DFT results

Q: What does r2SCAN+rVV10 give for Ba12FeSi3S20 (Pm)?
A: The largest spin moment within a sphere is 3.29 μB.

Q: What does DFT (r2SCAN) give for cubic Ca₈N₄S (F-43m)?
A: The formation energy is -1.10 eV per atom.

Task: estimate the r2SCAN+U result for tetragonal Na₂BaU₂O₇ (I4/mmm).
Answer: electron mass (in the ab plane) 3.4 m_e

Task: estimate the DFT (r2SCAN) result for tetragonal La₂IrZn₃Ge₄ (P-4m2).
Answer: colour CIELAB (L*) 81, colour CIELAB (a*) -2, colour CIELAB (b*) 5 and colour CIELAB (C*) 5

Q: What does DFT (r2SCAN) give for rhombohedral CaLa₂Ni₃Pt₆ (R-3m)?
A: The log moment slope with log volume is 1.90 and the hydrostatic bulk modulus is 153 GPa.

Q: What does DFT (r2SCAN) give for tetragonal V₆CN₂ (P4₂/mnm)?
A: The plasma frequency is 3.77 eV, the rms Fermi velocity is 2.51 ×10⁵ m/s, the resistivity times mean free path is 9.28 ×10⁻¹⁶ Ω m², the lowest plasma frequency is 3.23 eV, the highest plasma frequency is 4.01 eV and the resistivity times mean free path along best axis is 8.42 ×10⁻¹⁶ Ω m².

Task: estimate the DFT (r2SCAN) result for rhombohedral Sr₃ZnNiO₆ (R-3c).
Answer: r2SCAN gap without the coupling 1.82 eV

Q: What does r2SCAN shifted to the HSE06 gap give for triclinic Lu₂Si₂O₇ (lutetium pyrosilicate) (P-1)?
A: The refractive index at long wavelengths is 1.79, the electronic permittivity is 3.22, the refractive index at 589 nm is 1.81, the birefringence at long wavelengths is 0.028, the birefringence at 589 nm is 0.029 and the Abbe number is 67.
In the lab, Lu2Si2O7 (C2/m) shows a refractive index of 1.74 (Ce-doped).